First-principles data

| crystal | symmetry | theory | electric field gradient Vzz at Y [×10²¹ V/m²] | Y quadrupolar asymmetry parameter ηQ |
|---|---|---|---|---|
| Ba3YPd2O9 | P63/mmc | r2SCAN | 0.44 | 0.00 |